{"formula": "Y2ReB6", "sg": "Pbam", "xc": "r2SCAN", "energy of formation [eV/atom]": -0.68}
{"formula": "SiAsS3", "sg": "C2/m", "xc": "r2SCAN+rVV10", "mean Bader charge (Si) [e]": 2.64, "mean Bader charge (As) [e]": 0.67, "mean Bader charge (S) [e]": -1.10}
{"formula": "Ba2Bi", "sg": "No. 129", "xc": "r2SCAN+rVV10", "energy of formation [eV/atom]": -1.00}
{"formula": "K2TbIO6", "sg": "No. 225", "xc": "r2SCAN", "nearest neighbours (I–O) [Å]": 1.88, "nearest neighbours (Tb–O) [Å]": 2.25, "nearest neighbours (K–O) [Å]": 2.92}